| Formula | Symmetry | Case | Theory | Remark | Density of states within about 0.2 eV of the Fermi level [states/eV per atom] |
|---|---|---|---|---|---|
| ordered Ga0.5Al0.5 | C2/m | +2% biaxial strain in the (001) plane | DFT (r2SCAN) | doubtful: the k-mesh, or the interpolation on it, may be too coarse | 0.353 |